Within WC+SOC, orthorhombic PtRuMoW (Pmmm) is found to have a density of states within about 0.2 eV of the Fermi energy of 0.603 states/eV per atom and a mean Fermi velocity ⟨vF⟩ of 5.518 10⁵ m/s. trigonal Ag3CoC6P6 (P-31m) was studied in PET-OMat-S (machine-learned potential) (remark: doubtful: it relaxed to a cell whose proportions differ from the given one's by over 8%), where its elastic stiffness c11 equals 20.43 GPa, its elastic stiffness c12 equals 7.15 GPa, its elastic stiffness c13 equals 14.77 GPa, its elastic stiffness c33 equals 34.60 GPa and its elastic stiffness c44 equals -21.29 GPa. Within rMGGAC, RbAlSi (P63/mmc) is found to have an average electron effective mass of 0.31 m_0. monoclinic TiWNb2C4 (Cm) was studied in PBEsol (remark: doubtful), where its e-ph coupling constant equals 2.059 and its mean free path of electrons at room temperature equals 0.800 nm. Within PET-OMAD-S (machine-learned potential), tetragonal Ti2Ta2GeSi (P4mm) (under +2.25% shear between [110] and [001]) (remark: without LO-TO splitting) is found to have a highest Γ-point phonon frequency of 394 cm^-1. rhombohedral AlTiO3 (R-3) was studied in WC, where its magnetic moment per atom equals 0.20 μB per atom. monoclinic BeHgS2 (Cm) was studied in r2SCAN+rVV10, where its average electron effective mass equals 0.22 m_0. Within MACE-MPA-0 (machine-learned potential), rhombohedral CdCu2Sr (R-3m) is found to have an atomic volume of 23.5 Å³/atom. Within r2SCAN+D4, AgHg2AlS4 (I-42m) is found to have a formation enthalpy of -0.61 eV atom⁻¹. orthorhombic Sn3GeO8 (Cmmm) was studied in HISS+SOC, where its atomic volume equals 11.1 Å³/atom. Ca4Cu3AuGa2 (Cm) (+2% biaxial strain in the (001) plane, other dimensions held) was studied in HSE06, where its calculated energy gap equals 0.00 eV. Within MVS, trigonal Ga2In2NSb3 (P3m1) (under +1.2% shear between [11-20] and [0001]) is found to have a density of states within about 0.2 eV of the Fermi energy of 0.108 states/eV per atom. Within r2SCAN, orthorhombic MoTa3 (Immm) is found to have an e-ph coupling constant of 0.562 and a mean free path of electrons at room temperature of 6.039 nm. Within r2SCAN+D3(BJ), triclinic Sn2Hf2Te5S3 (P1) is found to have an atomic volume of 30.1 Å³/atom. Within r2SCAN, half-Heusler PbPtHf is found to have a minimum optical phonon frequency ω_min at the Γ point (imaginary modes negative) of 130.0 cm^-1, an orientation-averaged phonon thermal conductivity at room temperature of 9.313 W/mK and an average lattice thermal conductivity of the isotopically pure crystal at room temperature of 9.363 W/mK. Within r2SCAN, triclinic ZnCuAgSiTe2Se2 (P1) is found to have a formation enthalpy of -0.32 eV atom⁻¹. Within WC, Nb2CSb MAX phase (P63/mmc) is found to have a density of states within about 0.2 eV of the Fermi energy of 0.563 states/eV per atom. cubic InOsMoLi (F-43m) was studied in RPA@r2SCAN, where its formation enthalpy equals 0.02 eV atom⁻¹. Within mBEEF, hexagonal ScRbPH (P6_3mc) is found to have an average electron effective mass of 1.55 m_0. tetragonal RbHI2 (I4/mcm) was studied in MACE-MPA-0 (machine-learned potential), where its minimum optical phonon frequency ω_min at the Γ point (imaginary modes negative) equals 22.67 cm^-1. monoclinic Ca4Ba2SeS5 (C2/m) was studied in r2SCAN, where its average distance between S and its 6 nearest neighbours equals 3.001 Å and its average distance between Se and its 6 nearest neighbours equals 3.052 Å. TaNbAsN (Pmm2) was studied in PET-OMAD-S (machine-learned potential) (remark: without LO-TO splitting), where its highest Γ-point phonon frequency equals 516 cm^-1. Within PBEsol, Cu2IrHg (P4/mmm) is found to have an atomic volume of 14.0 Å³/atom. Within PBEsol, hexagonal lithium peroxide (LiO) (P-62m) is found to have a minimum optical phonon frequency ω_min at the Γ point (imaginary modes negative) of 110.1 cm^-1, an orientation-averaged phonon thermal conductivity at room temperature of 6.919 W/mK, a lattice thermal conductivity κ⊥ (normal to c) at room temperature of 6.053 W/mK, a κL along the c axis at room temperature of 8.651 W/mK and an average lattice thermal conductivity of the isotopically pure crystal at room temperature of 6.947 W/mK. trigonal SnNbS2Se2 (P-3m1) (-1.2% (0001) biaxial strain) was studied in HSE06+D3(BJ), where its atomic volume equals 20.5 Å³/atom. Within TM, WC-type niobium mononitride (at 5 GPa) is found to have a density of states within about 0.2 eV of the Fermi energy of 0.103 states/eV per atom. Within HSE06, tetragonal AuPtNb2 (I4/mmm) is found to have an atomic volume of 16.5 Å³/atom. monoclinic PtNiTa10 (C2/m) was studied in SG4, where its atomic volume equals 16.9 Å³/atom. monoclinic TiZrSe4 (P2/m) ([010] axis strained uniaxially by -3%) was studied in optB88-vdW, where its minimum optical phonon frequency ω_min at the Γ point (imaginary modes negative) equals -100.0 cm^-1. rhombohedral BiSn2SbS5 (R3m) was studied in SOGGA (remark: doubtful: it includes the strain energy of another functional's geometry), where its formation enthalpy equals -0.30 eV atom⁻¹. Zr2N (I41/amd) (+4.5% biaxial strain in the (001) plane) was studied in rev-vdW-DF2, where its density of states within about 0.2 eV of the Fermi energy equals 0.590 states/eV per atom, its ΔE vs. the undeformed cell equals 61.52 meV/atom and its average in-plane stress (σxx + σyy)/2 (tensile > 0) equals 11.79 GPa. Within HSE06, tetragonal rubidium tetrabromozincate (Rb2ZnBr4) (I4/mmm) is found to have a calculated energy gap of 3.53 eV.